First-principles data

* MgAg2TeSe4 (Cmmm): WC calculated bandgap 0.00 eV
* Ba4Se3 (R-3m): r2SCAN calculated bandgap 0.00 eV
* PtSSe3Zr (Pm): RS-DDH calculated bandgap 0.75 eV
* D023 MnPd3 (I4/mmm), +2% biaxial strain in the (100) plane: MGGAC calculated bandgap 0.00 eV
* HfZr2Ni4Ge4 (Immm), +1% uniaxial strain along [100]: HSE06 calculated bandgap 0.00 eV
* C2H2N2S (Pnma): HSE06+D3(BJ) calculated bandgap 3.21 eV
* L10 CoPt (P4/mmm), [001] axis strained uniaxially by +0.5%: HSE06 calculated bandgap 0.00 eV [lab value: unstrained CoPt (phase not stated): band gap = 0 eV (metallic, no gap)]
* MnNi7 (Fm-3m), at p = 16 GPa: HSEsol calculated bandgap 0.00 eV